DFT results

La2ZnIrO6 [P2_1/c], (010)-oriented surface, thickness t = 8.6 Å / HSE06 / largest single-site spin moment (m_max) 0.568 μB
MgLa2Ga2 [P4/mbm], Li-for-Ga substitution (Li(Ga)), on 1 of 12 sublattice sites / MACE-MPA-0 (machine-learned potential) / substitution energy E_sub 1.41 eV
WTiSiC3 [P3m1], (11-20)-oriented surface, thickness t = 9.5 Å / r²SCAN / average nearest-neighbor distance 1.919 Å / slab thickness d between the centres of the outermost atoms 8.164 Å / minimum interatomic distance 1.775 Å
NbW4Mo2 [Fmm2], (100)-oriented surface, thickness t = 7.9 Å / HSE06 (remark: doubtful: it includes the strain energy of another functional's geometry) / surface energy 4.00 J/m^2
omega-phase titanium, substitutional Ag atom (Ag(Ti)) (14-fold site), on 1 of 36 sublattice sites / r²SCAN / substitution energy E_sub 0.80 eV
BaCaCuAl [R3m], neutral vacant Al site (Va(Al)), relative to the pure elements, supercell of 28 atoms / r²SCAN+rVV10 / energy of formation 1.08 eV
InSbS2 [R-3m] / HSE06 / theoretical band gap E_g 0.00 eV
Mg16O4AsS11 [Cm] / PBEsol+D3 / largest single-site spin moment (m_max) 0.599 μB